Computed values

| crystal | space group | system | theory | result |
|---|---|---|---|---|
| AlO | Imm2 | -3% biaxial strain in the (010) plane | LAK | energy difference ΔE with respect to the unstrained lattice 22.89 meV per atom; avg. in-plane stress (+ = tension) -8.203 GPa |
| vanadium fluoride (VF3) | #221 | - | MACE-MPA-0 (machine-learned potential) | GH 51.82 GPa; E_VRH 135.9 GPa; elastic tensor component C11 265.7 GPa; elastic tensor component C12 47.37 GPa; elastic tensor component C44 29.85 GPa; ν_VRH 0.311 |